crystal, space group, case, theory, remark, ⁹¹Zr quadrupole coupling constant CQ [MHz]
monoclinic ZrO2, "P21/c, #14", "N_O-F_O pair, charge -1, spin 1/2, on the O site with 4 Zr at a mean 2.21 Å and the O site with 3 Zr at a mean 2.09 Å, about C1 symmetry, nucleus: Zr with 6 O at 2.10 to 2.30 Å and 1 F at 2.18 Å, with the most spin", DD-PBE0 on HSE06 geometries, not checked against measurements, -19.4